BaPbAl4O8 in Pm
functional: PBEsol
longitudinal wave velocity of the polycrystalline aggregate: 5.209 km/s
transverse sound velocity v_t of the polycrystalline aggregate: 2.863 km/s
Debye temperature from elastic wave velocities: 389.5 K

LaPdCuSn2 in P2_1/m, (010) surface, 11.1 Å film
functional: HSE06
average DOS within approximately ±0.2 eV of the Fermi level: 0.415 states/eV per atom

SrLa5In6 in Immm, (001) surface, 8.3 Å film
functional: r²SCAN+SOC
average DOS within approximately ±0.2 eV of the Fermi level: 1.218 states/eV per atom

ZrPdSb in Pnma, (001) surface, 7.9 Å film
functional: PET-OMAD-S (machine-learned potential)
E_surf: 1.52 J m⁻²

Cs2BaI4 in C2/m, (001) surface, 9.3 Å film
functional: PBEsol
calculated minimum direct band gap: 3.357 eV

YPd6Al in P4/mmm, neutral H in an interstitial position, 32-atom cell
functional: optB88-vdW
average DOS within approximately ±0.4 eV of the Fermi level: 0.574 states/eV per atom

GeNO2 in Pm, neutral N-site vacancy (site 1 of 2), 32-atom cell, from the pure elements
functional: rVV10
defect formation enthalpy ΔH_f: 5.23 eV

ScAu2Zn2Ga in P-3m1, (11-20) surface, 4.5 Å film
functional: HSE06
calculated band gap: 0.00 eV

Sc3RhGaAl2Ge2 in Amm2
functional: HSE12
V/N: 17.2 Å³ per atom

MgCd3S2Te2 in Cm
functional: SCAN+rVV10
remark: doubtful
hole effective mass m_h* harmonically averaged over directions: 0.304 m_e

La4Sn2O in I4/mmm
functional: LDA
remark: doubtful: it includes the strain energy of another functional's geometry
ΔE_f: -1.36 eV atom⁻¹

ZrSn2Se6 in P-3m1, Sb substituting for Se (site 3 of 3), 1 in 24
functional: r²SCAN+D3(BJ)
ΔE_sub: 1.78 eV

Cu2SnCl6 in R3
functional: SevenNet-l3i5+D3(BJ) (machine-learned potential)
polycrystalline shear modulus in the Voigt-Reuss-Hill approximation: 7.44 GPa
E_Hill: 19.67 GPa
elastic stiffness c11: 40.65 GPa
elastic stiffness c12: 23.41 GPa
elastic stiffness c13: 7.40 GPa
elastic stiffness c33: 22.62 GPa

WPd5Cu4 in P4/mmm
functional: EAM (force field)
remark: doubtful: it relaxed to a cell whose proportions differ from the given one's by over 8%
V/N: 14.1 Å³ per atom

CaMg2Au3 in P4/mmm
functional: HSE06
elastic stiffness c33: 128.6 GPa
elastic stiffness c44: 37.45 GPa
ν_VRH: 0.287
longitudinal wave velocity of the polycrystalline aggregate: 3.520 km/s
transverse sound velocity v_t of the polycrystalline aggregate: 1.925 km/s
Debye temperature from elastic wave velocities: 236.4 K

CoNiCr4S8 in I-4m2
functional: PBEsol+DMFT
maximum PM-phase persistent d-shell moment: 2.775 μ_B
max. instantaneous d moment: 3.102 μ_B